DFT results

Within HSE06-D3(BJ)//r2SCAN+rVV10, the reaction Si-H* + AlCl3 → Si-AlCl2* + HCl (ligand exchange on a hydrogen-ended surface) on Si(111) with all top-layer Si atoms singly H-terminated (1.15 nm² cell) (remark: its k-points omit Γ, so the gap may be too wide) is found to have a slab LUMO energy relative to vacuum after the reaction step (any gaseous product removed) of -3.86 eV.